Calculated properties

Compound, System, Theory, Shortest centre–ligand Cr–C bond distance [Å], Maximum centre-to-ligand Cr–C distance [Å], r(Cr-S) [Å], C-Cr-C bond angle (min.) [degrees], Widest C–Cr–C angle [degrees], Smallest angle between Cr–C and Cr–S bonds at the same Cr atom [degrees]
gaseous Cr(CO)5(SMe2), name: pentacarbonyl(dimethyl sulfide)chromium, ωB97X-D3(BJ), 1.861, 1.909, 2.398, 89, 178, 89